Calculated properties

Calculations on atomic Cl adsorbed on Al/Ir-terminated IrAl(110) precovered with 7.8 Cl per nm² (1.02 nm² cell) with rev-vdW-DF2 (remark: the layer rearranges into a higher form than its reference, and a lower one may exist) yield a shortest bond from adsorbate Cl to surface Al of 2.15 Å.